{"compound": "Ca2RuRhO6", "space_group": "C2/m", "method": "GGA-PBEsol", "remark": "without LO-TO splitting", "maximum zone-center phonon frequency (no LO-TO splitting) [cm⁻¹]": 667}
{"compound": "tetragonal Sc3GeN", "space_group": "P4/mbm", "method": "PET-MAD-S 1.6 (machine-learned potential)", "remark": "without LO-TO splitting", "maximum zone-center phonon frequency (no LO-TO splitting) [cm⁻¹]": 527}
{"compound": "orthorhombic Ba3Ga2Ge2", "space_group": "Immm", "method": "GGA-PBEsol", "remark": "without LO-TO splitting", "maximum zone-center phonon frequency (no LO-TO splitting) [cm⁻¹]": 234}
{"compound": "tetragonal IrRh2Al3", "space_group": "P4/mmm", "method": "GGA-PBEsol", "remark": "without LO-TO splitting", "maximum zone-center phonon frequency (no LO-TO splitting) [cm⁻¹]": 414}
{"compound": "Bi3GaO6", "space_group": "P21/c", "method": "SevenNet-l3i5 (machine-learned potential)", "remark": "without LO-TO splitting", "maximum zone-center phonon frequency (no LO-TO splitting) [cm⁻¹]": 523}
{"compound": "rhombohedral Pt3Zn2", "space_group": "R-3m", "method": "GGA-PBEsol", "remark": "without LO-TO splitting", "maximum zone-center phonon frequency (no LO-TO splitting) [cm⁻¹]": 240}
{"compound": "trigonal Al2WO6", "space_group": "P-31m", "method": "PET-OMAD-S (machine-learned potential)", "remark": "without LO-TO splitting", "maximum zone-center phonon frequency (no LO-TO splitting) [cm⁻¹]": 857}
{"compound": "Cu2HgIn2S5", "space_group": "Cm", "method": "MACE-MPA-0 (machine-learned potential)", "remark": "without LO-TO splitting", "maximum zone-center phonon frequency (no LO-TO splitting) [cm⁻¹]": 315}
{"compound": "rhombohedral YHfN2", "space_group": "R-3m", "method": "GGA-PBEsol", "remark": "without LO-TO splitting", "maximum zone-center phonon frequency (no LO-TO splitting) [cm⁻¹]": 561}
{"compound": "Ag3SiTe4", "space_group": "Pmn21", "method": "GGA-PBEsol", "remark": "without LO-TO splitting", "maximum zone-center phonon frequency (no LO-TO splitting) [cm⁻¹]": 323}
{"compound": "rhombohedral TiTaNb2C3", "space_group": "R3m", "method": "PET-OMat-S (machine-learned potential)", "remark": "without LO-TO splitting", "maximum zone-center phonon frequency (no LO-TO splitting) [cm⁻¹]": 670}
{"compound": "orthorhombic ordered In0.6Ga0.4As0.2Sb0.8", "space_group": "Imm2", "method": "MACE-MPA-0+D3(BJ) (machine-learned potential)", "remark": "without LO-TO splitting", "maximum zone-center phonon frequency (no LO-TO splitting) [cm⁻¹]": 210}
{"compound": "orthorhombic ordered Hf0.5Ti0.5VO4", "space_group": "Cmmm", "method": "GGA-PBEsol", "remark": "without LO-TO splitting", "maximum zone-center phonon frequency (no LO-TO splitting) [cm⁻¹]": 775}
{"compound": "rhombohedral VTlF2", "space_group": "R-3m", "method": "GGA-PBEsol", "remark": "without LO-TO splitting", "maximum zone-center phonon frequency (no LO-TO splitting) [cm⁻¹]": 383}
{"compound": "TaNbN2", "space_group": "Imm2", "method": "GGA-PBEsol", "remark": "without LO-TO splitting", "maximum zone-center phonon frequency (no LO-TO splitting) [cm⁻¹]": 595}
{"compound": "orthorhombic Sr2Bi3", "space_group": "Immm", "method": "PET-MAD-S 1.6 (machine-learned potential)", "remark": "without LO-TO splitting", "maximum zone-center phonon frequency (no LO-TO splitting) [cm⁻¹]": 121}
{"compound": "cubic PdSbF6", "space_group": "Fm-3m", "method": "WC", "remark": "without LO-TO splitting", "maximum zone-center phonon frequency (no LO-TO splitting) [cm⁻¹]": 396}
{"compound": "monoclinic Pt3Cu7", "space_group": "C2/m", "method": "MEAM (force field)", "remark": "without LO-TO splitting", "maximum zone-center phonon frequency (no LO-TO splitting) [cm⁻¹]": 202}
{"compound": "tetragonal MgAgBi", "space_group": "P4/nmm", "method": "GGA-PBEsol", "remark": "without LO-TO splitting", "maximum zone-center phonon frequency (no LO-TO splitting) [cm⁻¹]": 186}
{"compound": "hexagonal Lu2O2Se", "space_group": "P6_3/mmc", "method": "GGA-PBEsol", "remark": "without LO-TO splitting", "maximum zone-center phonon frequency (no LO-TO splitting) [cm⁻¹]": 540}
{"compound": "La4YSe5", "space_group": "I4/m", "method": "GGA-PBEsol", "remark": "without LO-TO splitting", "maximum zone-center phonon frequency (no LO-TO splitting) [cm⁻¹]": 194}
{"compound": "LiBa2AgP2", "space_group": "P-6m2", "method": "SevenNet-0+D3(BJ) (machine-learned potential)", "remark": "without LO-TO splitting", "maximum zone-center phonon frequency (no LO-TO splitting) [cm⁻¹]": 351}
{"compound": "trigonal CoNi3Cu2", "space_group": "P-3m1", "method": "EAM (force field)", "remark": "without LO-TO splitting", "maximum zone-center phonon frequency (no LO-TO splitting) [cm⁻¹]": 308}
{"compound": "monoclinic ordered Sn0.5Ge0.5Sb2Te4", "space_group": "Pm", "method": "SevenNet-l3i5+D3(BJ) (machine-learned potential)", "remark": "without LO-TO splitting", "maximum zone-center phonon frequency (no LO-TO splitting) [cm⁻¹]": 172}
{"compound": "trigonal Mg4Pd2Ag3", "space_group": "P-3m1", "method": "EAM (force field)", "remark": "without LO-TO splitting", "maximum zone-center phonon frequency (no LO-TO splitting) [cm⁻¹]": 318}
{"compound": "CaPdBN", "space_group": "P4/nmm", "method": "GGA-PBEsol", "remark": "without LO-TO splitting", "maximum zone-center phonon frequency (no LO-TO splitting) [cm⁻¹]": 1347}
{"compound": "orthorhombic Pd6AuIn5", "space_group": "Immm", "method": "PET-MAD-S 1.6 (machine-learned potential)", "remark": "without LO-TO splitting", "maximum zone-center phonon frequency (no LO-TO splitting) [cm⁻¹]": 184}
{"compound": "Fe2Pd8Au", "space_group": "C2/m", "method": "EAM (force field)", "remark": "without LO-TO splitting", "maximum zone-center phonon frequency (no LO-TO splitting) [cm⁻¹]": 213}
{"compound": "orthorhombic Ti3SiC", "space_group": "Pnma", "method": "GGA-PBEsol", "remark": "without LO-TO splitting", "maximum zone-center phonon frequency (no LO-TO splitting) [cm⁻¹]": 667}
{"compound": "tetragonal CoPt8", "space_group": "I4/mmm", "method": "r²SCAN", "remark": "without LO-TO splitting", "maximum zone-center phonon frequency (no LO-TO splitting) [cm⁻¹]": 188}
{"compound": "monoclinic Co2Pt3Ni4", "space_group": "C2/m", "method": "PET-OMat-S (machine-learned potential)", "remark": "without LO-TO splitting", "maximum zone-center phonon frequency (no LO-TO splitting) [cm⁻¹]": 240}
{"compound": "KNa2VSe4", "space_group": "I-42m", "method": "GGA-PBEsol", "remark": "without LO-TO splitting", "maximum zone-center phonon frequency (no LO-TO splitting) [cm⁻¹]": 362}